| crystal | symmetry | system | method | vacuum work function [eV] |
|---|---|---|---|---|
| iridium diphosphide (010) | P21/c, monoclinic | 14.5 Å film | HLE17 | 6.06 |
| Hf3TaNb2C6 (010) | C2/m, monoclinic | 9.6 Å film | HSE | 3.55 |
| Nb2Co3Sn (10-10) | P63/mmc, hexagonal | 4.3 Å film | GGA-PBEsol | 4.38 |
| Hf2VPt (110) | P4/mmm, tetragonal | 4.6 Å film | r²SCAN | 4.02 |
| La4Pd2Ag5 (100) | P2/m, monoclinic | 22.1 Å film | r²SCAN | 3.45 |
| Zr4NiGa (101) | P4/mcc, tetragonal | 4.1 Å film | DFT-LDA | 3.91 |
| Rh2Pd | I4/mmm | (100) surface, 4.0 Å film | GGA-PBEsol | 4.68 |
| NbPd2 | - | (110) thin film, about 9 Å thick, with Ti for the outermost Nb | vdW-DF3-opt1 | 4.74 |
| Sr2MgZnBi4 (100) | I-4m2, tetragonal | 6.8 Å film | r²SCAN | 3.98 |
| PdAg4Sn | - | (100) thin film, about 9 Å thick (on the ordered crystal's own axes), with Ni for the outermost Ag | GGA-PBEsol | 4.80 |
| TaNb2Ge2 (100) | P4/mbm, tetragonal | 6.8 Å film | HSE | 4.24 |
| Pd13Si2 (100) | P-1, triclinic | 9.7 Å film | r²SCAN | 4.62 |
| TiNiAl2 | P3m1 | (11-20) surface, 8.4 Å film | HISS | 3.52 |
| RhPtPd4 | - | (001) film, about 13 Å thick (on the ordered crystal's own axes) | HSE12s | 4.83 |
| TiVC | I-4m2 | (100) surface, 6.2 Å film | r²SCAN | 3.76 |
| W5Mo7 (100) | C2/m, monoclinic | 20.0 Å film | GGA-PBEsol | 4.72 |